Calculated properties

| compound | space group | case | functional | remark | relaxation volume (charge -1, Fermi level at the valence band top) [Å³] | relaxation volume (charge -1, Fermi level at the conduction band bottom) [Å³] |
|---|---|---|---|---|---|---|
| monoclinic ZrO2 | P21/c | Ti on Zr's site, in its lowest form at each charge | r2SCAN meta-GGA | not checked against measurements | -1.7 | -1.8 |